GaTe (C2/m) | HSE06 | theoretical band gap energy Eg of the free-standing monolayer 1.65 eV